Calculated properties

Sc2Ni2GeTe(100) surface [I-42d, No. 122], NM calculation by DFT (r2SCAN) → surface energy γ 1.41 J m⁻²